DFT results

HSEsol run on tetragonal La2Au4GaGe3 [P-4m2, No. 115], copper incorporated on the gallium sublattice (CuGa), 1 in 4 finished: density of states within about 0.4 eV of the Fermi level = 0.286 states/eV per atom
PBEsol run on orthorhombic Ba2PN3 [Cmcm, No. 63], (110) facet, 16.4 Å film finished: ionization energy = 2.51 eV
HSE06 run on orthorhombic SrIn2Bi [Pmmn, No. 59] (remark: doubtful: it includes the strain energy of another functional's geometry) finished: formation energy = -0.38 eV/atom
PBEsol run on HfNb6Mo2, slab model of the (001) surface, about 9 Å thick (on the ordered crystal's own axes), with Ti for the outermost Nb finished: density of states within about 0.2 eV of the Fermi level = 1.014 states/eV per atom
LDA run on LaYNi2Ge4 [C2], As substituting for Ge (site 1 of 4), 1 in 16 (remark: doubtful: it includes the strain energy of another functional's geometry) finished: substitution energy = -0.32 eV
r2SCAN run on cubic Ba2IrCuO6 [Fm-3m, No. 225], nickel incorporated on the copper sublattice (NiCu), 1 in 4 (remark: doubtful) finished: density of states within about 0.4 eV of the Fermi level = 0.276 states/eV per atom, net spin moment of the cell = 17 μB, largest spin moment on one atom = 1.764 μB
r2SCAN run on rhombohedral MgSc2Hf [R-3m, No. 166], (10-10) facet, 5.5 Å film finished: work function = 3.50 eV
PBEsol run on ZrNb2Mo2, slab model of the (001) surface, about 9 Å thick (on the ordered crystal's own axes), with Cr for the outermost Mo finished: mean distance to the nearest neighbour = 2.641 Å, height between the outermost atoms = 7.055 Å, distance from a replaced site to the nearest atom of the rest of the film = 2.510 Å
HSE06 run on Tb3Mn3Ga2Si [P31m], Al substituting for Ga, 1 in 6 finished: density of states within about 0.4 eV of the Fermi level = 0.542 states/eV per atom, spin polarisation near the Fermi level = -11.55 %, net spin moment of the cell = 89.41 μB, largest spin moment on one atom = 6.019 μB
r2SCAN run on monoclinic Li4Pb2SnGeS4Se4 [P2, No. 3] finished: mean electron effective mass = 0.50 m_e
r2SCAN run on monoclinic Cu12Al3Ag [C2/m, No. 12] finished: density = 8.006 g/cm³, mean distance to the nearest neighbour = 2.544 Å, lattice constant a = 11.52 Å, lattice constant b = 7.279 Å, lattice constant c = 5.209 Å, β of the conventional cell = 115.3 °
PBEsol run on tetragonal In5CN4 [I4/m, No. 87] finished: lattice constant a = 7.396 Å, lattice constant c = 4.670 Å, density = 8.348 g/cm³, mean distance to the nearest neighbour = 2.313 Å, mean distance from N to its 6 nearest neighbours = 2.337 Å